Simulation summary

When Er-doped, O-deficient tetragonal Hf0.5Zr0.5O2 (P42/nmc) with Er on 6.25% of cation sites and compensating vacancies on 1.56% of O sites (stress-free, Hf15Zr15Er2O63 SQS supercell, one configuration) is calculated with r2SCAN+rVV10, the Z*(Er), mean is 3.97 e, the Z*(Hf), mean is 5.28 e, the Z*(Zr), mean is 5.39 e and the Z*(O), mean is -2.67 e.
We ran PBEsol + Boltzmann transport with a constant mean free path on orthorhombic TiNiSi in Pnma (r2SCAN structure, axes b < a < c) (remark: the same calculation in r2SCAN missed its lab check) and found that its 295 K Hall concentration (unsigned, from the mean Hall coefficient) is 0.371 ×10²² cm⁻³ and its μ_H/λ at 295 K (mean free path λ in nm) is 1.63 cm²/(V s).
We ran LAK on r2SCAN geometries on an O atom (of a hydroxyl; neighbours Zn at 1.99 Å (which has 4 O), Zn at 2.08 Å (4 O), In at 2.35 Å (6 O); H at 0.971 Å; 0.97 Å from the defect) at interstitial H (charge -1; as a hydroxyl; nearest metals Zn at 2.4 Å, Zn at 2.5 Å, In at 2.7 Å, Zn at 2.9 Å and Zn at 3.3 Å) in amorphous In-Ga-Zn oxide (In:Ga:Zn = 5:1:6) (remark: such values missed their lab check; a learned potential made the glass; it may ionize in a larger cell; metals trap two of the electrons, and in HSE06 such forms are almost never as stable as charge +1) and found that its ¹⁷O QCC (C_Q) is -6.54 MHz and its EFG asymmetry parameter η is 0.09.
When an isolated pair of neutral Tc and Te atoms (lowest electronic state found, spin-unrestricted) is calculated with scalar-relativistic r2SCAN, the expectation value of S² at a separation of 0.8 Å is 0.76, the expectation value of S² at a separation of 0.9 Å is 3.76, the expectation value of S² at a separation of 1 Å is 3.76, the expectation value of S² at a separation of 1.1 Å is 3.76, the expectation value of S² at a separation of 1.2 Å is 3.76 and the expectation value of S² at a separation of 1.3 Å is 0.75.
When the Al vacancy at the antiphase boundary on (110) in NiAl in Pm-3m (with a shift of 1/2[1-11], after sliding sideways from the ideal structure) is calculated with PBEsol on r2SCAN geometries (remark: not checked against measurements), the ΔE_seg (site adjacent to the fault plane, nearest position, negative = segregation favored) is -0.241 eV.
When CHC-covered Si-terminated NiSi2(111) (A = 1.15 nm²) is calculated with optB88-vdW//rev-vdW-DF2 (remark: not checked against measurements; the surface itself rearranges; at best metastable in rev-vdW-DF2; may be far too high, as forms that rebuild the surface were set aside), the average formation energy per adsorbed species at 13.9 per square nanometre, relative to CH4 and H2 in the gas phase is 3.87 eV.
When substitutional lutetium on the hafnium site in polar orthorhombic HfO2 in Pca2_1 (total magnetization (μB): 1 for q = 0, 0 for q = -1) is calculated with HISS (remark: the same atoms are lower as another defect; such values missed their lab check), the emission FWHM at 0 K for electron capture in charge state 0 is 0.55 eV.
When the removal of one surface atom as GeBr(g) on initially unpassivated, dimerized germanium (100) in the buckled p(2×2) structure, after taking up 1.6 HBr per nm² by adsorption (cell area 1.28 nm²) is calculated with r2SCAN+rVV10 (remark: not checked against measurements; an upper bound), the energy of removal at the most favourable site found, using surface ligands where any are needed is 4.62 eV.
When a Ga atom (neighbours O at 1.82, 1.86 and 1.88 Å; H at 1.57 Å; nearest metal Zn at 3.04 Å; 1.57 Å from the defect) at interstitial H (charge -1; as H on metal; nearest metals Ga at 1.6 Å, Ga at 2.2 Å, Ga at 3.0 Å, Zn at 3.1 Å and Zn at 3.3 Å) in amorphous Ga-Zn oxide (Ga:Zn = 1:1) is calculated with r2SCAN (remark: such values missed their lab check; a learned potential made the glass; usually not the lowest form at this charge), the ⁷¹Ga quadrupole coupling C_Q (eQV_zz/h) is 13.3 MHz and the EFG asymmetry parameter η is 0.46.
When the gas-phase ion-pair formation e⁻ + GeH3(vinyl) → GeH3⁻ + C2H3⁺ + e⁻ is calculated with B2GP-PLYP-D3(BJ)//ωB97X-D3(BJ) (remark: not checked against measurements), the minimum energy thermochemically required for the reaction at 0 K is 10.72 eV.
We ran r2SCAN on Mo on Zr's site in ZrB2 in P6/mmm (remark: not checked against measurements; may not be converged with the cell's size) and found that its Mo impurity formation energy, referenced to bulk Mo and bulk Zr is 2.57 eV.
We ran optB88-vdW//rev-vdW-DF2 on a (0001)-oriented hexagonal intermetallic WAl5 surface in P6_322 (outer planes as cut: Al2W/Al3/Al2W/Al3 at depths of 0.0/2.2/4.4/6.6 Å) (remark: not checked against measurements) and found that its electron work function is 4.43 eV.